DFT results

amorphous HfO2 with a surface OH density of 6.7 nm⁻², surface Hf atom (bonded to 7 O, and to O of the adsorbate; 2.5 Å below the adsorbate-free surface's top heavy atom) beside intact adsorbed Si(OEt)4, surface coverage 0.84 nm⁻² by HSE06 ΔSCF on r2SCAN+rVV10 geometries (remark: its lab check passed, but had no case like this; one small patch, and a learned potential made the glass; its calibration, in a metal, may not carry over; a bond of the surface opens; less sure for a transition metal in a compound) → core-level Hf 4f7/2 binding energy (from the vacuum level of the adsorbate-free surface, calibrated to one measured line) 21.11 eV